Calculated properties

At the r2SCAN meta-GGA level, WMoC [#33] shows an atomic volume of 12 Å3/atom.

At the DFT (PBEsol) level, MgCdZn2O4 [P1] shows an atomic volume of 13 Å3/atom.

At the DFT (PBEsol) level, TiSiO4 [#216] shows an atomic volume of 21 Å3/atom.

At the SCAN level, ZrSc5N6 [#12] shows an atomic volume of 11 Å3/atom.